Calculated properties

Compound	System	Theory	Result
gas-phase NiCl2 + HN(CH3)2 ⟶ Ni(N(CH3)2)Cl + HCl	-	ωB97X-D3(BJ)	Ni-N distance (new bond in the first product) 1.77 Å; Ni-N Mayer bond order (new bond in the first product) 1.07; Hirshfeld charge on the Ni in the first product 0.34 e; H-Cl distance (new bond in the second product) 1.28 Å; H-Cl Mayer bond order (new bond in the second product) 0.99
the gas-phase ligand exchange Ni(tmeda)Cl2 + SiH3N(CH3)2 → Ni(N(CH3)2)(tmeda)Cl + SiH3Cl	tmeda: tetramethylethylenediamine	ωB97X-D3(BJ)	Ni-N distance (new bond in the first product) 1.86 Å; Ni-N Mayer bond order (new bond in the first product) 0.90; Hirshfeld charge on the Ni in the first product 0.25 e; Si-Cl distance (new bond in the second product) 2.05 Å; Si-Cl Mayer bond order (new bond in the second product) 1.13; Hirshfeld charge on the Si in the second product 0.34 e